Calculated properties

Within HSE06, Mn at an interstitial site in cubic gallium aluminum phosphide GaAl3P4 (space group P-43m) (an ordered alloy) is found to have a distance from the Mn atom to its nearest neighbour, P (charge +2) of 2.41 Å, a distance from the Mn atom to its nearest neighbour, P (charge +1) of 2.40 Å and a distance from the Mn atom to its nearest neighbour, P (charge 0) of 2.38 Å.